Simulation summary

Calculations on C interstitial at the asymmetric Σ27 (1 -4 1)/(-11 -4 5) grain boundary in fcc Cu (35.4° misorientation) (MLFF-screened site, rank 2 out of 65 counting from the most stable, areal solute concentration 1.23 atoms/nm²) with RPBE (remark: not checked against measurements) yield a binding energy relative to the solute's most stable bulk Cu site, negative when bound of -0.69 eV.